Computed values

| Crystal | Space group | Case | Functional | Remark | Result |
|---|---|---|---|---|---|
| non-crystalline SiO2 carrying 4.1 OH per nm² of surface | - | O atom (in a molecule with no bond to the surface; bonded to C; one of 2 alike) of intact adsorbed RuCpEt(CO)2, areal coverage of 0.69 per square nanometer | r2SCAN+rVV10 | one small patch, and a learned potential made the glass; the surface is metastable, as it has a lower form | d(O–C) 1.15 Å; height z (z = 0 at the top heavy atom of the adsorbate-free surface) -2.9 Å |
| the aqueous cleavage of the Ge-Si bond of Ge(SiH3)(OH)2-SiH3 (a cluster model of SiGe) by HF2⁻ | - | 1 further explicit water, etchant at 1 mol/L, associative path | r2SCAN-D4/SMD//B3LYP-D4 | this method missed its lab check; the change with temperature is unreliable; rough, as its top isn't a saddle; with so few waters the separated reactants lie too high, so the etchant seems too reactive; ωB97M-V's barriers for Ge and SiGe are far above those from measured etch rates | log10 of the pseudo-first-order Eyring rate constant per bond in s⁻¹ at 80 °C and 1 mol/L etchant -7.3 |
| clean Rh(111) surface | - | F atom (in F5Mo; bonded to Mo, and to Rh of the surface; F-Mo 2.04 Å, F-surface Rh 2.23 Å; one of 2 alike) of the adsorbed product of the step MoF6 → MoF5* + F*, areal coverage of 1.01 per square nanometer | r2SCAN on r2SCAN+rVV10 geometries | the product may have lower forms | ground-state QTAIM charge of F -0.65 e; Q_Bader of F (final state, incl. core-hole charge) -0.03 e; extra electrons in the adsorbate's Bader volumes with the core hole relative to the ground state (overestimate of charge transfer) 0.61 |
| isolated neutral Be–Se atom pair | - | pair energy minus the sum of the isolated-atom energies, lowest state found | scalar-relativistic CCSD(T) | not checked against measurements | potential energy of interaction with the atoms 0.1 Å apart 9496.8 eV; potential energy of interaction with the atoms 0.125 Å apart 6585.8 eV; potential energy of interaction with the atoms 0.15 Å apart 4762.1 eV; potential energy of interaction with the atoms 0.2 Å apart 2710.9 eV; potential energy of interaction with the atoms 0.25 Å apart 1692.9 eV; potential energy of interaction with the atoms 0.3 Å apart 1141.3 eV |
| non-crystalline HfO2 with 6.7 surface OH groups per square nanometer | - | reaction O-H* + HfCl4 → O-HfCl3* + HCl at a full inhibitor layer of butylphosphonic acid (bound by BuPO3H2 + OH* → PC4H10O3* + H2O; 3.3 per nm²), 1.19 nm² periodic slab model | HSE06-D3(BJ)//r2SCAN+rVV10 | not checked against measurements; one patch of a glass that a learned potential made | ΔE_rxn (separated reactants → adsorbed products) -0.62 eV; reaction energy from the separated reactants to the separated products -0.86 eV |
| AlRu | No. 221 | Al_i center, Al-Al dumbbell on the Al site, approximately along ⟨110⟩ | r2SCAN + dilute-defect thermodynamics | not checked against measurements; uses lower magnetic states in which it wasn't relaxed | apparent activation energy of defect formation at 300 °C in the perfectly stoichiometric compound 5.52 eV; apparent activation energy of defect formation at 300 °C for a 0.2 at.% Al excess 5.04 eV; apparent activation energy of defect formation at 300 °C for a 0.2 at.% Ru excess 6.00 eV |
| B31 NiSi | - | - | LAK | not checked against measurements | ρ₀λ product along a (constant mean free path approximation) 10.8 ×10⁻¹⁶ Ω m²; (ρ₀λ)_b, constant mean free path 13.2 ×10⁻¹⁶ Ω m²; resistivity–mean free path product for transport along c, constant-λ approximation 14.5 ×10⁻¹⁶ Ω m²; (ρ₀λ)_avg, average over transport directions, constant mean free path 12.6 ×10⁻¹⁶ Ω m² |
| gas-phase ion-pair formation e⁻ + SnMe3(acac) → SnMe3⁺ + acac⁻ + e⁻ | - | acac: acetylacetonato | PBE0-D3(BJ)//ωB97X-D3(BJ) | not checked against measurements | 0 K thermochemical limit for the reaction 6.75 eV |